Simulation summary

CH3C(O)O(ads) → CH2C(O)O(ads) + H(ads) on the Ir(100) surface was studied in harmonic transition-state theory on RPBE//rev-vdW-DF2, where its decadic logarithm of the forward rate coefficient in s⁻¹ at 200 °C equals -1.7, its decadic logarithm of the forward rate coefficient in s⁻¹ at 300 °C equals 0.6, its decadic logarithm of the forward rate coefficient in s⁻¹ at 400 °C equals 2.2 and its base-10 logarithm of the per-site reverse rate constant in s⁻¹ at 300 °C and unit coverages equals 4.8.
*RhCl(PF3)2 → *Rh(PF3)2 + *Cl on Rh(111) predosed with oxygen to 5.1 atoms nm⁻² (1.57 nm² cell) was studied in harmonic transition-state theory on r2SCAN+rVV10//rev-vdW-DF2 (remark: the same calculation in rev-vdW-DF2 missed its lab check on clean surfaces' barriers; the barrier may be too high, as the path starts above the reactants' lowest state; the slab's lower magnetic state isn't used; may be too fast, as any rise to the separated fragments isn't counted), where its decadic logarithm of the forward rate coefficient in s⁻¹ at 200 °C equals 8.0, its decadic logarithm of the forward rate coefficient in s⁻¹ at 300 °C equals 8.9, its decadic logarithm of the forward rate coefficient in s⁻¹ at 400 °C equals 9.5 and its decadic logarithm of the reactive sticking coefficient at 300 °C in the absence of blocking by the layer equals 0.0.
the reaction Al(CH3)(Cp)* → Al(Cp)* + CH3* on Al-terminated NiAl(100) was studied in harmonic transition-state theory on r2SCAN+rVV10//rev-vdW-DF2 (remark: the same calculation in rev-vdW-DF2 missed its lab check on barriers; an adsorbate's ring lies on the surface, and has nearly left its metal; the saddle is mainly another motion than the bond's breaking), where its decadic logarithm of the forward rate coefficient in s⁻¹ at 200 °C equals 7.6, its decadic logarithm of the forward rate coefficient in s⁻¹ at 300 °C equals 8.4, its decadic logarithm of the forward rate coefficient in s⁻¹ at 400 °C equals 8.9 and its base-10 logarithm of the per-site reverse rate constant in s⁻¹ at 300 °C and unit coverages equals 4.6.
CH3CH(CH3)OH* → CH3C(CH3)OH* + H* on Ru(0001) with 1.3 2,3-dimethylbutadiene molecules per nm² preadsorbed (1.59 nm² cell, dmbd: 2,3-dimethylbutadiene) was studied in harmonic transition-state theory on optB88-vdW//rev-vdW-DF2 (remark: the same calculation in rev-vdW-DF2 missed its lab check on clean surfaces' barriers; may be too fast, as any rise to the separated fragments isn't counted), where its decadic logarithm of the forward rate coefficient in s⁻¹ at 200 °C equals 5.5, its decadic logarithm of the forward rate coefficient in s⁻¹ at 300 °C equals 6.7 and its decadic logarithm of the forward rate coefficient in s⁻¹ at 400 °C equals 7.6.
Within harmonic transition-state theory on r2SCAN+rVV10//rev-vdW-DF2, the reaction Mo(N(CH3)2)4* → Mo(N(CH3)2)3* + N(CH3)2* on Mo(110) precovered with 5.7 CH3 per nm² (1.75 nm² cell) (remark: the same calculation in rev-vdW-DF2 missed its lab check on clean surfaces' barriers; may be too fast, as any rise to the separated fragments isn't counted) is found to have a decadic logarithm of the forward rate coefficient in s⁻¹ at 200 °C of 7.8, a decadic logarithm of the forward rate coefficient in s⁻¹ at 300 °C of 8.6 and a decadic logarithm of the forward rate coefficient in s⁻¹ at 400 °C of 9.2.
Within harmonic transition-state theory on r2SCAN+rVV10//rev-vdW-DF2, the reaction AlH2(N(CH3)3)* → AlH2* + N(CH3)3* on Al/Cu-terminated θ-CuAl2(101) (remark: the same calculation in rev-vdW-DF2 missed its lab check on barriers) is found to have a decadic logarithm of the forward rate coefficient in s⁻¹ at 200 °C of 5.2, a decadic logarithm of the forward rate coefficient in s⁻¹ at 300 °C of 6.8, a decadic logarithm of the forward rate coefficient in s⁻¹ at 400 °C of 7.8 and a base-10 logarithm of the per-site reverse rate constant in s⁻¹ at 300 °C and unit coverages of 6.8.
Within harmonic transition-state theory on r2SCAN+rVV10//rev-vdW-DF2, I atom transfer from adsorbed Al(CH2CHCH2)I to the Al-terminated Ni2Al3(10-11) surface, leaving Al(CH2CHCH2)* (remark: the same calculation in rev-vdW-DF2 missed its lab check on barriers) is found to have a decadic logarithm of the forward rate coefficient in s⁻¹ at 200 °C of 10.7, a decadic logarithm of the forward rate coefficient in s⁻¹ at 300 °C of 10.9, a decadic logarithm of the forward rate coefficient in s⁻¹ at 400 °C of 11.1 and a base-10 logarithm of the per-site reverse rate constant in s⁻¹ at 300 °C and unit coverages of 10.7.
Cl transfer from adsorbed TiCl4 to the surface, leaving adsorbed TiCl3, on Si-terminated C54-TiSi2(111) already bearing 3.7 N(CH3)2 per square nanometer (1.36 nm² cell) was studied in harmonic transition-state theory on RPBE//rev-vdW-DF2 (remark: the surface itself rearranges; the layer rearranges into a higher form than its reference, and a lower one may exist; may be too fast, as any rise to the separated fragments isn't counted), where its decadic logarithm of the forward rate coefficient in s⁻¹ at 200 °C equals -17.9, its decadic logarithm of the forward rate coefficient in s⁻¹ at 300 °C equals -12.9, its decadic logarithm of the forward rate coefficient in s⁻¹ at 400 °C equals -9.3 and its decadic logarithm of the reactive sticking coefficient at 300 °C in the absence of blocking by the layer equals -28.3.
Within harmonic transition-state theory on rev-vdW-DF2, CCHCHCCHC* dissociation into CCHCHC* and CHC* on the Al/Ru-terminated RuAl(110) surface (remark: this method missed its lab check on barriers) is found to have a decadic logarithm of the forward rate coefficient in s⁻¹ at 200 °C of 1.8, a decadic logarithm of the forward rate coefficient in s⁻¹ at 300 °C of 3.9, a decadic logarithm of the forward rate coefficient in s⁻¹ at 400 °C of 5.4 and a base-10 logarithm of the per-site reverse rate constant in s⁻¹ at 300 °C and unit coverages of 2.6.
Si3H8* ⟶ SiH3SiH2* + SiH3* on Ni/Si-terminated NiSi(111) with a CH2CHCH2 areal density of 1.7 per nm² (1.16 nm² cell) was studied in harmonic transition-state theory on RPBE//rev-vdW-DF2 (remark: getting through the layer probably has a higher barrier; the saddle is mainly another motion than the bond's breaking; the reactant is unbound in this method, so this means little), where its decadic logarithm of the forward rate coefficient in s⁻¹ at 200 °C equals 3.5, its decadic logarithm of the forward rate coefficient in s⁻¹ at 300 °C equals 4.7 and its decadic logarithm of the forward rate coefficient in s⁻¹ at 400 °C equals 5.6.
Within harmonic transition-state theory on optB88-vdW//rev-vdW-DF2, the reaction SiH3N(CH3)2* → N(CH3)2* + SiH3* on Si-terminated CoSi2(111) precovered with 3.4 (EtCp) per nm² (1.49 nm² cell) (remark: the same calculation in rev-vdW-DF2 missed its lab check on clean surfaces' barriers; the layer has a lower arrangement that the search missed; may be too fast, as any rise to the separated fragments isn't counted) is found to have a decadic logarithm of the forward rate coefficient in s⁻¹ at 200 °C of -5.5, a decadic logarithm of the forward rate coefficient in s⁻¹ at 300 °C of -2.9, a decadic logarithm of the forward rate coefficient in s⁻¹ at 400 °C of -1.0 and a decadic logarithm of the reactive sticking coefficient at 300 °C in the absence of blocking by the layer of -14.5.